First-principles data

[r²SCAN+rVV10] β-W(110)/rhombohedral Al2O3(01-12) junction (remark: this method failed a lab check: work of separation): separation work = 2.00 J/m2
[r²SCAN+rVV10] Fm-3m Au(111) on R-3m RbTmS2(0001), fit 2 (remark: this method failed a lab check: work of separation): separation work = 0.458 J/m2
[r²SCAN+rVV10] Y2MoO6(010)/ZrSe3(001) junction, lattice match 2: separation work = 0.325 J/m2, shortest interatomic distance across the interface = 3.07 Å, interfacial dipole = 0.332 eV
[r²SCAN+rVV10 with HSE06 band edges] PtCoO2(01-12)/Y3Al5O12(110) Schottky contact (remark: this method failed a lab check: a barrier's change between two metals on one substrate): φ_Bn = 3.25 eV, φ_Bp = 2.99 eV
[HSE06 + SOC] junction between InP and Ga0.375In0.625P on Ga0.375In0.625P(001): barrier height for electrons going from InP to Ga0.375In0.625P = 0.173 eV, barrier height for holes going from InP to Ga0.375In0.625P = 0.124 eV, calculated energy gap of InP = 1.42 eV, calculated energy gap of Ga0.375In0.625P = 1.71 eV
[r²SCAN+rVV10] R-3m Sb(01-15) on Fm-3m Fe3Si(100): separation work = 2.19 J/m2, shortest interatomic distance across the interface = 2.53 Å, contact potential difference (CPD) = -0.115 eV
[r²SCAN+rVV10 with HSE06 band edges] Li2Te(110)/InGaO3(10-12) interface: barrier height for holes going from Li2Te to InGaO3 = 2.94 eV, barrier height for electrons going from InGaO3 to Li2Te = 2.57 eV
[r²SCAN+rVV10 with HSE06 band edges] TbPO4(100)/NiCl2(0001) interface (remark: 4f levels left out): barrier height for holes going from TbPO4 to NiCl2 = -0.489 eV, barrier height for electrons going from NiCl2 to TbPO4 = 3.19 eV
[hybrid DFT (HSE06)] orthorhombic zinc silicon nitride (Pna21, #33): minimum direct CB1–CB2 splitting near the CBM (HSE06, up to 5 eV) = 1.90 eV
[r²SCAN+rVV10 with HSE06 band edges] Fm-3m BaF2(111) on Fdd2 Ag2O3(110): barrier height for holes going from BaF2 to Ag2O3 = -1.84 eV, barrier height for electrons going from Ag2O3 to BaF2 = 5.30 eV
[r²SCAN+rVV10] Fe3Si(100)/CuAl(001) junction: separation work = 4.14 J/m2, shortest interatomic distance across the interface = 2.43 Å, contact potential difference (CPD) = 0.165 eV
[r²SCAN+rVV10 with HSE06 band edges] TiSi2(010) [Cmcm]/Ge2Sb2Te5(0001) Schottky contact (remark: this method failed a lab check: a barrier's change between two metals on one substrate): φ_Bn = -0.147 eV, φ_Bp = 0.480 eV
[r²SCAN+rVV10 with HSE06 band edges] P-6m2 WN(10-10) on Pnma LaYO3(100) (remark: this method failed a lab check: a barrier's change between two metals on one substrate): φ_Bn = 3.25 eV, φ_Bp = 3.11 eV
[r²SCAN+rVV10] ZrIr3(100)/cubic LaAlO3(100) junction, lattice match 3: shortest interatomic distance across the interface = 2.18 Å, interfacial dipole = 2.66 eV
[r²SCAN+rVV10 with HSE06 band edges] tetragonal HfO2(100)/ScAlO3(100) interface, lattice match 2: barrier height for holes going from HfO2 to ScAlO3 = 0.911 eV, barrier height for electrons going from ScAlO3 to HfO2 = 0.680 eV
[r²SCAN+rVV10] HfGe2(010)/Ru(10-10) junction: separation work = 4.53 J/m2, shortest interatomic distance across the interface = 2.54 Å, contact potential difference (CPD) = -0.980 eV
[HSE06 + SOC] junction between MgSe0.125S0.875 and Mg0.4375Zn0.5625Se on Mg0.4375Zn0.5625Se(001): barrier height for electrons going from MgSe0.125S0.875 to Mg0.4375Zn0.5625Se = -0.442 eV, barrier height for holes going from MgSe0.125S0.875 to Mg0.4375Zn0.5625Se = -0.942 eV, calculated energy gap of MgSe0.125S0.875 = 4.15 eV, calculated energy gap of Mg0.4375Zn0.5625Se = 2.77 eV
[r²SCAN+rVV10] hexagonal CdS(10-10)/trigonal La2O3(01-11) junction: separation work = 0.733 J/m2, shortest interatomic distance across the interface = 2.18 Å, interfacial dipole = 1.56 eV
[r²SCAN+rVV10] P6422 TaSi2(0001) on P63/mcm Ti5Si3(0001): separation work = 3.86 J/m2, shortest interatomic distance across the interface = 2.46 Å, contact potential difference (CPD) = 1.46 eV
[r²SCAN+rVV10 with HSE06 band edges] TeO2(100)/BaO2(110) interface: barrier height for holes going from TeO2 to BaO2 = -1.17 eV, barrier height for electrons going from BaO2 to TeO2 = -0.903 eV
[r²SCAN+rVV10] Li(100)/Tc(0001) junction, lattice match 3: separation work = 2.04 J/m2, shortest interatomic distance across the interface = 2.61 Å, contact potential difference (CPD) = -1.67 eV
[r²SCAN+rVV10] I-42m Cu2ZnSiTe4(103) on Pnma SnSe(100): separation work = 0.361 J/m2, shortest interatomic distance across the interface = 2.43 Å, interfacial dipole = 0.364 eV
[r²SCAN+rVV10 with HSE06 band edges] PrSF(001)/SrTiO3(110) interface, lattice match 3 (remark: 4f levels left out): barrier height for holes going from PrSF to SrTiO3 = 0.946 eV, barrier height for electrons going from SrTiO3 to PrSF = -0.313 eV
[r²SCAN+rVV10] ZnTe(110)/MnTiO3(10-14) junction: separation work = 0.517 J/m2, shortest interatomic distance across the interface = 1.98 Å, interfacial dipole = 0.403 eV
[r²SCAN+rVV10] Cs2PtCl6(110)/HfS3(001) junction: separation work = 0.186 J/m2, shortest interatomic distance across the interface = 3.46 Å, interfacial dipole = 0.134 eV
[r²SCAN+rVV10] BAs(110)/BaSrTi2O6(100) [perovskite (110)] junction: separation work = 1.52 J/m2, shortest interatomic distance across the interface = 1.42 Å, interfacial dipole = 1.23 eV
[DFT (r2SCAN)] rhombohedral Ca2Pb3O8 (R-3m, #166): bulk modulus B = 99 GPa
[r²SCAN+rVV10] Sr(0001)/Au(100) junction, lattice match 4: separation work = 2.38 J/m2, shortest interatomic distance across the interface = 2.91 Å, contact potential difference (CPD) = -2.37 eV
[DFT (r2SCAN)] FeCoB2 (P21/m): density ρ = 7.24 g/cm^3, signed distance to the hull of all other phases (positive above) = 39 meV per atom, DOS(E_F) = 0.46 per eV per atom
[r²SCAN+rVV10] ε-GaSe(0001)/CoF2(100) junction: separation work = 0.253 J/m2, shortest interatomic distance across the interface = 3.10 Å, interfacial dipole = -0.238 eV
[r²SCAN+rVV10] Pt6Si5(001)/cubic CdS(110) junction (remark: this method failed a lab check: work of separation): separation work = 1.19 J/m2
[r²SCAN+rVV10] Al(111)/CaZnF4(112) junction (remark: this method failed a lab check: work of separation): separation work = 0.739 J/m2